Calculated properties

1. rutile VO2 [P42/mnm], (001) surface, 7.0 Å film: PBEsol work function φ 4.70 eV; vs experiment: VO2 (P21/c): work function = 4.81 eV
2. orthorhombic Se (selenium) [Pbam], (110)-oriented surface, 10.9 Å thick layer: LDA work function φ 5.13 eV; vs experiment: Se (grey, P3121): work function = 5.9 eV
3. orthorhombic MoSeTe [Pmn21], ultrathin sheet, 1 layer thick: r²SCAN work function φ 4.43 eV
4. C54 titanium disilicide [Fddd], (100)-oriented surface, 6.0 Å thick layer: PBEsol work function φ 4.02 eV; vs experiment: TiSi2 (Fddd): work function = 3.95 eV
5. PdTa2Se5, neutral Pd on the Se site (next to 2 Pd and 2 Ta) in a sheet, supercell of 32 atoms: r²SCAN (remark: doubtful) work function φ 5.04 eV
6. 1T-TiSe2 [P-3m1], sheet, 3 layers: PBEsol work function φ 5.41 eV
7. trigonal CoNi2Al3 [P-3m1], (10-10)-oriented surface, 14.0 Å thick layer: PBEsol work function φ 4.48 eV
8. orthorhombic ordered Zr0.5Ti0.5Si2 [F222], (110)-oriented surface, 8.6 Å thick layer: PBE work function φ 3.97 eV
9. PtNiCu2 [C2/m], (010) surface, 7.9 Å film: PBEsol work function φ 4.80 eV
10. tetragonal Hf3TiC2N2 [P4mm], (110)-oriented surface, 11.4 Å thick layer: PBEsol work function φ 3.12 eV
11. fcc copper, (001)-oriented surface, 8.9 Å thick layer: PBEsol work function φ 4.60 eV; vs experiment: work function = 4.59 eV (fcc, single crystal, (001) face)
12. Zr3CN2 [I4/mmm], (001) surface, 20.9 Å film: PBEsol work function φ 2.34 eV
13. orthorhombic Co2NiSi6 [Immm], (100)-oriented surface, 7.5 Å thick layer: PBE work function φ 5.00 eV
14. orthorhombic CoFe [Cmmm], (010)-oriented surface, 12.1 Å thick layer: PBE work function φ 4.87 eV
15. tetragonal Mn2NiZn [P4/mmm], (110)-oriented surface, 6.2 Å thick layer: PBE work function φ 4.42 eV
16. orthorhombic ordered W0.5Mo0.5Si2 [Cmmm], (100)-oriented surface, 6.8 Å thick layer: PBEsol work function φ 4.35 eV